First-principles data

GAM gives Mo incorporated on the Au sublattice (Mo_Au) in AuNb₃ in Pm3̄n, cubic (1 in 8) (remark: doubtful: it includes the strain energy of another functional's geometry) a substitution energy E_sub of -0.76 eV.
HSE gives Sn substituting for Cu (site 1 of 2) in Cu2ZnGeTe4 in I-4 (1 in 10) (remark: doubtful: it includes the strain energy of another functional's geometry) a substitution energy E_sub of 2.07 eV.
r²SCAN predicts that Mo incorporated on the Ir sublattice (Mo_Ir) in tetragonal IrV (1 in 16) has a substitution energy E_sub of 1.33 eV.
HSE gives Zr incorporated on the Ca sublattice (Zr_Ca) in Ca₂IrPt₃Si₄ in C222, orthorhombic (1 in 6) a substitution energy E_sub of -0.09 eV.
PET-OMat-S+D3(BJ) (machine-learned potential) predicts that Ta incorporated on the Al sublattice (Ta_Al) in monoclinic aluminum niobate in C2/m, monoclinic (1 in 6) has a substitution energy E_sub of 1.95 eV.
GGA-PBEsol predicts that Au incorporated on the Si sublattice (Au_Si) in magnesium orthosilicate (Mg₂SiO₄) in P3̄m1, trigonal (1 in 6) has a substitution energy E_sub of 10.70 eV.
GGA-PBEsol gives Mo incorporated on the Zn sublattice (Mo_Zn) in chalcopyrite zinc tin phosphide (1 in 8) a substitution energy E_sub of 1.77 eV.
r2SCAN+rVV10 predicts that Se incorporated on the Cu sublattice (Se_Cu) in stannite Cu₂SiTe₄Zn (1 in 10) (remark: doubtful: it includes the strain energy of another functional's geometry) has a substitution energy E_sub of 1.83 eV.